Simulation summary

Q: What does r2SCAN give for F at a vacancy trap on the Zr sublattice of ZrC [Fm-3m, No. 225] (F adjacent to 5 Zr and 2 C, with off-site displacement of host C) (remark: not checked against measurements; the lone vacancy reconstructs, with host C displaced off the lattice sites)?
A: The binding energy of interstitial F to the vacancy (positive if they attract, without zero-point energy) is 4.56 eV and the binding energy of interstitial F to the vacancy (positive if they attract, with zero-point energy) is 4.57 eV.

Task: estimate the PBEsol on rescaled r²SCAN geometries result for F at a vacancy trap on the Ti sublattice of Ti2CN [I4_1/amd, No. 141] (F adjacent to 5 Ti and 1 C, with off-site displacement of host C) (remark: not checked against measurements; the lowest interstitial has a host atom off its site, which may take a high barrier to reach; in the undisturbed crystal it would dissolve less, bind to vacancies much more strongly and perhaps move faster).
Answer: binding energy of interstitial F to the vacancy (positive if they attract, without zero-point energy) 4.17 eV and binding energy of interstitial F to the vacancy (positive if they attract, with zero-point energy from r2SCAN) 4.18 eV

Q: What does r²SCAN+rVV10 on rescaled r²SCAN geometries give for F trapped at a vacancy of B in TiB2 [P6/mmm] (F next to 3 Ti and 4 B) (remark: not checked against measurements)?
A: The binding energy of interstitial F to the vacancy (positive if they attract, without zero-point energy) is 3.53 eV and the binding energy of interstitial F to the vacancy (positive if they attract, with zero-point energy from r2SCAN) is 3.54 eV.